Simulation summary

1. Mo3S2Se4 (Cm, #8): DFT-r2SCAN directionally averaged hole effective mass (harmonic mean) 0.839 m_e
2. SrOs2O6 (P-31m, #162), (10-11) face, 3.4-Å-thick slab: DFT-r2SCAN valence band maximum below the vacuum level 4.5 eV
3. HfVF6 (Fm-3m, #225), Cl-on-F substitution (Cl_{F}), 4.17% Cl substitution: DD-r2SCANH calculated width of the largest electronic gap close to EF 6.344 eV, calculated gap between the highest occupied and lowest unoccupied levels 6.344 eV, total spin magnetic moment of the cell 12 μB, maximum site-projected spin moment 2.478 μB
4. AuAgIn (I4mm, #107), (110) face, 7.6-Å-thick slab: DFT-HSE06 DOS within ~0.2 eV of EF 0.348 states/eV per atom
5. ordered Zr0.5Ti0.5PtSe3Te (Cm, #8): rev-vdW-DF2 atomic volume 24 Å³ per atom
6. NbCo2 (Fd-3m, #227), Na-on-Nb substitution (NaNb), 1/8 substitution: DFT-PBEsol DOS within ~0.4 eV of EF 1.430 states/eV per atom, spin polarization P close to the Fermi level -5.18 %, maximum site-projected spin moment 0.206 μB
7. AuSb (Fm-3m, #225), (110) face, 10.0-Å-thick slab: DFT-PBEsol DOS within ~0.2 eV of EF 0.652 states/eV per atom
8. SrCoSi (P4/nmm, #129), (100) face, 3.9-Å-thick slab: HSEsol calculated band gap 0.0 eV
9. LiMnF4 (P21/c, #14), (010) face, 11.6-Å-thick slab: r2SCAN+rVV10 (remark: doubtful: it includes the strain energy of another functional's geometry) surface formation energy 0.6 J/m²
10. ZrNb2C3 (Immm, #71), neutral Zr vacancy (VZr), 30-atom supercell: DFT-r2SCAN mean outward relaxation of the nearest neighbours around the defect 0.036 Å, maximum atomic displacement in the host lattice 0.120 Å
11. CsLiHgSe2 (I-4m2): DFT-r2SCAN single-crystal elastic constant C44 12.29 GPa, ν (Hill average) 0.256, longitudinal sound velocity vl (polycrystalline) 2.735 km s⁻¹, vt (polycrystal) 1.566 km s⁻¹, θD^el 168.5 K
12. SrLaAgS2Te (Cmcm), neutral S interstitial, 36-atom cell, from the pure elements: r2SCAN+SOC (remark: doubtful: it includes the strain energy of another functional's geometry) defect formation energy 0.4 eV
13. CaLa3Ti4O12 (Pm, #6), S-on-O substitution (SO) (site 7 of 8), 1/24 substitution: SevenNet-0 (machine-learned potential) substitutional energy 3.7 eV
14. BiInO3 (R3c), Ge substituting for Bi, 1 in 8: DFT-HSE06 (remark: doubtful) calculated width of the largest electronic gap close to EF 2.022 eV
15. V5Ga3 (I-4m2, #119), neutral Ga vacancy (Vac_{Ga}) (next to 2 Ga and 10 V), vanadium-rich, 32 atoms/cell: PET-OMAD-S (machine-learned potential) defect formation energy 2.2 eV
16. Fe2Ir9Rh (P4/mmm, #123), neutral Ir-on-Fe antisite defect (IrFe), 48-atom supercell: DFT-r2SCAN DOS within ~0.4 eV of EF 0.907 states/eV per atom, spin polarization P close to the Fermi level 9.10 %, total spin magnetic moment of the cell 22.01 μB, maximum site-projected spin moment 3.258 μB
17. Mg2Pd3Sn (P-3m1): DFT-PBEsol atomic volume 16 Å³ per atom
18. Sr2Cd11C13N26 (P-1, #2), widely separated impurity pair: DFT-HSE06 calculated width of the largest electronic gap close to EF 3.678 eV, calculated gap between the highest occupied and lowest unoccupied levels 3.678 eV, defect–defect interaction energy (negative if attractive) -0.050 eV
19. ZrNb3C3 (R3m, #160), (11-20) face, 7.9-Å-thick slab: DFT-HSE06 calculated band gap 0.0 eV
20. Ba3Pd2Ge4 (C2/m, #12), (110) face, 11.9-Å-thick slab: HSE12s calculated band gap 0.0 eV
21. MnNiSe2 (P-3m1, #164), neutral Se vacancy (VSe), 36 atoms per supercell, pure elements as reference: PET-OMat-S (machine-learned potential) defect formation energy 1.8 eV
22. Ga2Al5N7 (C2/m, #12), (001) face, 12.8-Å-thick slab: r2SCAN+D3(BJ)+SOC valence band maximum below the vacuum level 5.3 eV
23. Al3As2Sb (P63mc, #186): DFT-PBEsol single-crystal elastic constant C13 32.36 GPa, single-crystal elastic constant C33 134.1 GPa, single-crystal elastic constant C44 27.23 GPa, ν (Hill average) 0.275, Vickers hardness (empirical model) 5.126 GPa, longitudinal sound velocity vl (polycrystalline) 5.280 km s⁻¹
24. Hg2Al5In3Sb8Te2 (Pm): DFT-HSE06 calculated band gap 1.1 eV